Calculated properties

formula & system & functional & result \\
\hline
gaseous SbH2(OtBu) & name: (tert-butoxo)dihydridoantimony & ωB97X-D3(BJ) & Hirshfeld charge on Sb 0.33 e; Hirshfeld charge per terminal H on the central Sb atom -0.07 e; Hirshfeld charge of the tert-butoxy group -0.20 e \\
gaseous SbH2(OSiMe3)⁺ & doublet, in loosely held pieces, cation of: dihydrido(trimethylsiloxo)antimony & ωB97X-D3(BJ) & Hirshfeld charge on Sb 0.79 e; unpaired spin population on antimony from Hirshfeld analysis 0.86 \\